Calculated properties

r2SCAN+U gives La₇Ni₈ScO₁₆(O₂)₈ (space group P1) a net magnetic moment of 0.00 μB/atom. PBEsol gives HfSi (space group Cmcm) a net magnetic moment of 0.00 μB/atom. r2SCAN predicts that Pt₂ZnAl (space group P4/mmm) has a net magnetic moment of 0.00 μB/atom. r2SCAN gives SrHf₁₂S₈ (space group P2/m) a net magnetic moment of 0.00 μB/atom. r2SCAN predicts that AcAlN₂ (space group Pmmn) has a net magnetic moment of 0.00 μB/atom. HSE06+D3 gives BiScS₃ (space group R3̄) a net magnetic moment of 0.00 μB/atom. r2SCAN predicts that TaNbC (space group P3m1) has a net magnetic moment of 0.00 μB/atom. r2SCAN+rVV10 predicts that LiAl₆Sb₆Br (space group Pmn2₁) has a net magnetic moment of 0.00 μB/atom. r2SCAN+U+rVV10 gives PbBiMn2AlO8 (space group Cm) a net magnetic moment of 0.00 μB/atom. r2SCAN+rVV10 gives Sr₇Ge₂Te₃ (space group C2/m) a net magnetic moment of 0.00 μB/atom. r2SCAN+U predicts that Ni₁₅InAlSi₇O₃₂ (space group Cm) has a net magnetic moment of 0.00 μB/atom. r2SCAN+rVV10 gives CsScO₂ (space group R3̄m) a net magnetic moment of 0.00 μB/atom. r2SCAN+rVV10 gives Cs₈(SH)₄(SeH)₃F (space group Pm) a net magnetic moment of 0.00 μB/atom. r2SCAN gives SnSbTe₃ (space group R3m) a net magnetic moment of 0.00 μB/atom. r2SCAN gives Lu₃Ni₂ (space group C2/m) (remark: the magnetic order is undecided) a net magnetic moment of 0.05 μB/atom. HSE06+D3 gives AgCuBeSiTe₄ (space group P2) a net magnetic moment of 0.00 μB/atom. r2SCAN gives BaPtBi (space group P6̄m2) a net magnetic moment of 0.00 μB/atom. r2SCAN+rVV10 predicts that Ba3Zr2S7 (space group P21/m) has a net magnetic moment of 0.00 μB/atom. r2SCAN gives K₂HgCd₂Te₄ (space group Ibam) a net magnetic moment of 0.00 μB/atom. r2SCAN+U gives GaTi₁₅O₃₂ (space group Cm) (remark: the magnetic order is undecided) a net magnetic moment of 0.02 μB/atom. r2SCAN predicts that TiNi (space group I41/amd) has a net magnetic moment of 0.00 μB/atom. r2SCAN+rVV10 gives enargite-type Cu₃PS₄ a net magnetic moment of 0.00 μB/atom. r2SCAN predicts that PtTe (space group R3̄m) has a net magnetic moment of 0.00 μB/atom. r2SCAN+U predicts that InVO₃ (space group Pnma) (remark: the magnetic order is undecided) has a net magnetic moment of 0.00 μB/atom. PBEsol predicts that CaEr₃Co₇Si₇ (space group P4/nmm) (remark: 4f moments left out) has a net magnetic moment of 0.00 μB/atom. r2SCAN+rVV10 predicts that Sn(SO₄)F₂ (space group P2₁/c) has a net magnetic moment of 0.00 μB/atom. PBEsol gives Sc₅Te₆Se₂ (space group C2/m) a net magnetic moment of 0.00 μB/atom. r2SCAN gives La₂O₃ (space group Pbcn) a net magnetic moment of 0.00 μB/atom. r2SCAN+rVV10 predicts that Cs₂Ge₃Te₄ (space group P3̄) has a net magnetic moment of 0.00 μB/atom. r2SCAN gives Gd₁₆O₂₅ (space group R3) (remark: the magnetic order is undecided) a net magnetic moment of 2.68 μB/atom. r2SCAN predicts that Li8MgAl10O20 (space group P-1) has a net magnetic moment of 0.00 μB/atom. r2SCAN+rVV10 gives V₂O₅ (space group P1) a net magnetic moment of 0.00 μB/atom.